First-principles data

When the band of the symmetric C-H stretch of CH2 bonded to C and Ru (2 modes per cell) at the reacting site after the step Ru(dmbd)(CO)3 → Ru(dmbd)(CO)2* + CO (dmbd = 2,3-dimethylbutadiene) on (0001)-oriented α-Al2O3 with a hydroxylated surface (15.3 bridging OH sites/nm²) (cell area 1.4 nm²) is calculated with rev-vdW-DF2 (remark: the product may have lower forms), the average length of the stretching bonds is 1.097 Å.
We ran rev-vdW-DF2 on the band of the antisymmetric C-H stretch of CH3 bonded to C (2 modes per cell) at the reacting site after the step O-H* + Hf(MeCp)2Me(OMe) → O-Hf(MeCp)Me(OMe)* + MeCpH on low-cristobalite SiO2(101) (single-silanol coverage: 4.9 nm⁻²) (cell area 1.6 nm²) (remark: the product may have lower forms) and found that its average length of the stretching bonds is 1.102 Å.
We ran GGA-PBEsol on the band of the symmetric C-H stretch of CH3 bonded to N (one mode per cell) at the reacting site after the step SiMe3(NMe2) → SiMe3* + NMe2* on uncovered (111) face of aluminum (cell area 1.1 nm²) (remark: the product may have lower forms) and found that its average length of the stretching bonds is 1.113 Å.
We ran r²SCAN+rVV10 on the band of the O-H stretch of OH bonded to two Zn (one mode per cell) at the reacting site before the step O-H* + AlMe3 → O-AlMe2* + CH4 on amorphous InGaZnO4 surface carrying 6.9 × 10¹⁴ OH/cm² (cell area 1.2 nm²) (remark: one small patch, and a learned potential made the glass) and found that its average length of the stretching bonds is 0.965 Å and its Cartesian IFC between the bonded atoms in the bond direction is 48.8 eV/Å².
We ran rev-vdW-DF2 on the band of the Hf-S stretch of S bonded to Ge and Hf (mixed with the Ge-S stretch of S bonded to Ge and Hf; one mode per cell) at the reacting site after the step S-H* + HfCl4 → S-HfCl3* + HCl on (2×1)-reconstructed Ge(100) surface with each dimer capped by one SH and one H and all SH on the same side of the row (cell area 1.3 nm²) (remark: the product may have lower forms) and found that its average length of the stretching bonds is 2.422 Å.
When the band of the symmetric Si-Cl stretch of Cl bonded to Si (mixed with the motion of the slab's own bonds; Si-Si stretch of Si bonded to three Cl and Si; the lower in wavenumber of 2 such; one mode per cell) at the reacting site after the step SiHCl3(g) → SiCl3* + H* (at the two atoms of one dimer (bare Si and bare Si)) on clean Si(001)-2×1 (2.4 nm² cell) is calculated with rev-vdW-DF2 (remark: the product may have lower forms), the average length of the stretching bonds is 2.069 Å.
We ran r²SCAN+rVV10 on the band of the Hf-O stretch of O bonded to Hf and Mo (mixed with the antisymmetric Hf-O stretch of O bonded to three Hf and Mo; Mo-O stretch of O bonded to three Hf and Mo; one mode per cell) at the reacting site after the step O-H* + MoO2Cl2 → O-MoO2Cl* + HCl on OH-covered monoclinic HfO2(-111) (2.3 terminal OH nm⁻², 2.3 bridging OH nm⁻²) (cell area 1.3 nm²) (remark: the product may have lower forms) and found that its average length of the stretching bonds is 2.198 Å, its Cartesian IFC between the bonded atoms in the bond direction is 2.7 eV/Å² and its contrib. of named motion to band is 43 %.
We ran rev-vdW-DF2 on the band of the symmetric Ru-Si stretch of Si bonded to three Ru (one mode per cell) at the reacting site after the step SiH2Cl* → SiH2* + Cl* (earlier: SiH2Cl2 dissociates at its bond to Cl) on uncovered (0001) face of ruthenium (cell area 1.0 nm²) (remark: two H had left the Si atom beforehand, which the equation doesn't show; the product may have lower forms) and found that its average length of the stretching bonds is 2.368 Å.
When the band of the antisymmetric C-H stretch of CH3 bonded to N (the lower in wavenumber of 2 such; 6 modes per cell) at the reacting site after the step C-H* + Hf(NMe2)4 → C-Hf(NMe2)3* + HNMe2 on diamond(111) with each topmost C atom bonded to one H atom (cell area 0.9 nm²) is calculated with GGA-PBEsol (remark: the product may have lower forms), the average length of the stretching bonds is 1.113 Å.
When the band of the symmetric N-C stretch of CH3 bonded to N (3 modes per cell) at the reacting site after the step Si-H* + Hf(NMe2)4 → Si-Hf(NMe2)3* + HNMe2 on dimerized 2×1 (100) surface of Si0.5Ge0.5 with one hydrogen atom chemisorbed on each dimer atom (cell area 1.2 nm²) is calculated with GGA-PBEsol (remark: one random arrangement of the alloy; the product may have lower forms), the average length of the stretching bonds is 1.445 Å.
We ran GGA-PBEsol on the band of the antisymmetric Ti-O stretch of OH bonded to three Ti (2 modes per cell) at the reacting site before the step O-H* + SiMe3(NMe2) → O-SiMe3* + HNMe2 on O-capped TiN(111), 1 ML O at next-layer N sites, H on one O in three (cell area 0.9 nm²) (remark: an idealized termination) and found that its average length of the stretching bonds is 2.129 Å.
When the band of the C-H stretch of CH3 bonded to N (mixed with the antisymmetric C-H stretch of CH3 bonded to N; the higher in wavenumber of 2 such; 2 modes per cell) at the reacting site before the step N-Hf(NH2)(NMe2)2* + NH3 → N-Hf(NH2)2(NMe2)* + HNMe2 (earlier: Hf(NMe2)4 binds at N-H and loses NMe2 as HNMe2, then NH3 replaces the grafted group's NMe2 with NH2, releasing HNMe2) on NH2/NH-terminated β-Si3N4(0001) (6.0 NH2 nm⁻², 6.0 NH nm⁻²) (cell area 1.5 nm²) is calculated with r²SCAN+rVV10, the average length of the stretching bonds is 1.093 Å, the Cartesian IFC between the bonded atoms in the bond direction is 29.4 eV/Å² and the contrib. of named motion to band is 76 %.
When the band of the antisymmetric Ga-F stretch of F bonded to two Ga (4 modes per cell) on fluorinated β-Ga2O3(010), with 2.9 terminal F and 8.7 bridging F per nm² (cell area 1.4 nm²) is calculated with r²SCAN+rVV10, the average length of the stretching bonds is 1.852 Å.
We ran rev-vdW-DF2 on the band of the symmetric Mo-F stretch of F bonded to three Mo (one mode per cell) at the reacting site after the step WF6 → WF5* + F* on bare Mo(110) (1.1 nm² cell) (remark: the product may have lower forms) and found that its average length of the stretching bonds is 2.192 Å.